Calculated properties

Calculations on the reaction O-H* + Hf(NMe2)4 → O-Hf(NMe2)3* + HNMe2 (Hf(NMe2)4 = tetrakis(dimethylamido)hafnium) at a full inhibitor layer of iodoethane (bound by EtI → C2H5* + I*; 1.7 per nm²) on amorphous HfO$_{2}$ with 6.7×10¹⁴ OH/cm² (surface cell area 1.19 nm²) with ωB97M-V//r2SCAN+rVV10 (remark: not checked against measurements; one patch of a glass that a learned potential made; other bonds change too) yield a ΔE$_{TS}$ (vs. separated reactants) of -1.83 eV, a change in transition-state energy on inhibition, inhibited minus uninhibited, most favourable site on each surface of 0.30 eV, a reaction energy from the separated reactants to the adsorbed products of -2.63 eV and a reaction energy from the separated reactants to the separated products of -1.41 eV.
With B3LYP-D4/C-PCM, we obtain for the aqueous cleavage of the Si-H bond of Si(OSiH3)(SiH3)(OH)-H (a cluster model of silicon with oxygen) by F⁻ (3 further explicit waters, etchant at 1 mol/L, associative path) (remark: this method missed its lab check) a Gibbs energy change at 25 °C on going from the structure at the foot of the ωB97M-V barrier to the one at its top of 82.8 kJ mol⁻¹.
With rev-vdW-DF2, we obtain for CO2 adsorbed on Si-terminated TaSi2(10-12) (remark: the surface itself rearranges; some starts fell apart, so it may be short-lived) a ΔZPE_ads of 0 eV, an adsorbate net charge from Bader charge analysis of -1.59 e, a work function shift on adsorption at 1 adsorbate per 1.53 nm² of 0.10 eV and a wavenumber of the stiffest harmonic adsorbate mode of 1248 cm^-1.
With GGA-PBEsol, we obtain for an SnS-type monolayer of SnSe (at +4% biaxial strain, relaxed from a polar start) (remark: not checked against measurements) a length of the armchair lattice vector of 4.406 angstrom, a zigzag-direction cell parameter of 4.407 angstrom, a thickness t between the top and bottom planes of atoms of 2.68 angstrom, a polar metal displacement (armchair direction) of 0.302 angstrom, an in-plane polarization P_2D of 227 pC/m and a cation effective charge over the full polar displacement of 4.6 e.
Calculations on a suspended 1.52 nm diameter [110]-oriented nanowire of RhAl (Pm$\bar{3}$m) (modeled as a periodic Al$_{29}$Rh$_{29}$ cell of 58 atoms) with RPBE on rescaled r2SCAN geometries (remark: this method missed its lab check on elements' work functions) yield a workfunction ϕ of 4.07 eV.
Calculations on a pair of neutral I and Os atoms in vacuum (lowest state identified, atoms colliding head-on, vs. initial relative kinetic energy) with scalar-relativistic MP2 (remark: not checked against measurements) yield a minimum internuclear distance at a collision energy of 300 eV of 1.018 angstrom, a minimum internuclear distance at a collision energy of 1000 eV of 0.761 angstrom and a minimum internuclear distance at a collision energy of 3000 eV of 0.561 angstrom.
Calculations on a C atom (bonded to O and Mo, and to 3 Mo of the surface; C-O 1.36 Å, C-Mo 2.51 Å, C-surface Mo 2.02 to 2.28 Å; one of 2 alike) of intact adsorbed Mo(CO)6 on bare Mo(110) surface (adsorbate coverage of 0.89 per nm²) with r2SCAN ΔSCF on r2SCAN+rVV10 geometries (remark: its lab check passed, but had no case like this; partly dissociated, with a bond stretched by over 18%) yield a C 1s BE (vs. E$_{F}$, one-point calibration to experiment) of 284.23 eV.
With B2GP-PLYP-D3(BJ)//ωB97X-D3(BJ), we obtain for the gas-phase dissociation PBr → P + Br (remark: not checked against measurements) a bond dissociation energy (BDE) at 0 K of 2.70 eV.
With r2SCAN ΔSCF on r2SCAN+rVV10 geometries, we obtain for a C atom (in C2H5; bonded to 2 H and C, and to 2 Ru of the surface) of reacted RuCpEt(CO)2 (split into C7H5O2Ru (on Ru) and C2H5 (on Ru)) on Ru(0001) with one hcp-bound O atom per four top-layer Ru atoms (2×2 periodicity) (adsorbate coverage of 0.99 per nm²) (remark: its lab check passed, but had no case like this; other products may be lower) a C 1s BE (vs. E$_{F}$, one-point calibration to experiment) of 283.68 eV.
With HSE06-D3(BJ)//r2SCAN+rVV10, we obtain for the etch step (*Ge)(*Si)(*SiF)SiF + HF(g) → (*Ge)(*SiF)SiF2 + *SiH (HF breaking the Si-Si back bond; Ge in place of one of the site's Si neighbours) on silicon (100) surface in the 2×1 reconstruction with one fluorine atom at each end of every dimer (cell area 1.18 nm²) (remark: r2SCAN+rVV10 missed its lab check on barriers) a ΔE‡ relative to the adsorbed reactants of 1.66 eV, a transition state energy E$_{TS}$ referenced to the free reactants of 1.34 eV and a back-reaction barrier of 1.93 eV.
With PBE0-D3(BJ)//ωB97X-D3(BJ), we obtain for the gas-phase electron-impact dissociative ionization e + NCl$_{2}$Br → NCl$_{2}$⁺ + Br + 2e (remark: not checked against measurements) a thermochemical threshold E$_{th}$(0 K) of 11.03 eV.
With rev-vdW-DF2, we obtain for C adlayer on PtSi(011) with Si termination, indexed with b < a < c (supercell area of 1.58 nm²) (remark: the surface itself rearranges; lies above a mixture of thinner and denser layers in rev-vdW-DF2) a WF at 5.7 per nm² of 5.00 eV, an average Bader charge per adsorbate at a coverage of 5.7 nm⁻² of -1.68 e, a WF at 6.3 per nm² of 4.77 eV, an average Bader charge per adsorbate at a coverage of 6.3 nm⁻² of -1.68 e, a WF at 7.6 per nm² of 4.91 eV and an average Bader charge per adsorbate at a coverage of 7.6 nm⁻² of -1.66 e.
With B2GP-PLYP-D3(BJ)//ωB97X-D3(BJ), we obtain for the gas-phase ion-pair formation e⁻ + MoOCl(OEt) → MoO(OEt)⁺ + Cl⁻ + e⁻ (remark: not checked against measurements) a thermochemical threshold E$_{th}$(0 K) of 8.33 eV.
Calculations on SiHCl$_{3}$ on the fully Si–OH terminated 4H-SiC(0001) surface (undissociated, 1.02 molecules/nm²) with r2SCAN+rVV10 (remark: an idealized termination) yield a shortest nonbonded Cl···H distance between adsorbate Cl and surface H of 2.70 angstrom, a largest change in Si–Cl bond distance upon adsorption of 0.002 angstrom and a largest change in Si–H bond distance upon adsorption of 0.000 angstrom.
Calculations on the Σ3 (110)/(114)[1-10] asymmetric tilt grain boundary in fluorite CoSi2 with GGA-PBEsol (remark: not checked against measurements; may include another fault beside the boundary; a lower structure may exist; may not be converged; may depend on the cell's size) yield a W$_{sep}$ (work of separation) of 3.25 J m⁻².
With B2GP-PLYP-D3(BJ)//ωB97X-D3(BJ), we obtain for the gas-phase dissociative electron attachment e⁻ + SiCpCl3 → SiCl3 + Cp⁻ (remark: not checked against measurements) a thermochemical threshold E$_{th}$(0 K) of 1.40 eV.